{"compound": "NbSeSBr₂", "space_group": "Cm", "method": "rev-vdW-DF2", "remark": "doubtful: it includes the strain energy of another functional's geometry", "enthalpy of mixing ΔH_mix from the C2/m end members NbSe₂Br₂ and NbS₂Br₂ [meV per atom]": 5.805}